crystal  space group  method  result
C<sub>2</sub>H<sub>10</sub>Cl<sub>2</sub>N<sub>2</sub>Pt  P4/mnc, no. 128  r2SCAN+rVV10 shifted to the HSE06 gap  refractive index at long wavelengths 1.84; electronic permittivity 3.38; refractive index at 589 nm 1.89; birefringence at long wavelengths 0.041; birefringence at 589 nm 0.068; onset of direct absorption at 1 per μm 4.06 eV
K<sub>4</sub>CaPu<sub>3</sub>O<sub>12</sub>  Im-3m, no. 229  r2SCAN+U  mean Bader basin volume (K) 18.3 Å³; mean Bader basin volume (Ca) 12.0 Å³; mean Bader basin volume (Pu) 13.7 Å³; mean Bader basin volume (O) 15.2 Å³
Sr<sub>2</sub>LaPd<sub>4</sub>Ge<sub>4</sub>  Immm, no. 71  r2SCAN meta-GGA  electrons per atom (filled shells, La 5d) 1.9; band centre from the Fermi level (filled shells, La 5d) -2.36 eV; electrons per atom (filled shells, La 4f) 0.2; band centre from the Fermi level (filled shells, La 4f) -1.66 eV; electrons per atom (filled shells, Pd 4d) 9.4; band centre from the Fermi level (filled shells, Pd 4d) -3.38 eV
HfCoRhZn  F-43m, no. 216  r2SCAN meta-GGA  mean Bader basin volume (Hf) 12.5 Å³; mean Bader basin volume (Co) 14.0 Å³; mean Bader basin volume (Rh) 18.8 Å³; mean Bader basin volume (Zn) 12.3 Å³
MnRh<sub>4</sub>Zn<sub>2</sub>Sn  P4/mmm, no. 123  r2SCAN meta-GGA  mean Bader basin volume (Mn) 10.4 Å³; mean Bader basin volume (Rh) 16.9 Å³; mean Bader basin volume (Zn) 10.9 Å³; mean Bader basin volume (Sn) 14.3 Å³
CaAgZn<sub>10</sub>  Pmmm, no. 47  r2SCAN meta-GGA  states at the Fermi level 0.31 per eV per atom
CrHfN  P4/nmm, no. 129  r2SCAN meta-GGA  calculated band gap 0.0 eV
NaSrBiSe<sub>3</sub>  P2<sub>1</sub>/m, no. 11  r2SCAN+rVV10 shifted to the HSE06 gap  calculated onset above band gap 0.23 eV; onset of direct absorption at 10 per μm 2.94 eV; direct absorption at 589 nm 0.00 per μm; efficiency of an ideal solar cell 0.5 μm thick by direct absorption 12.6 %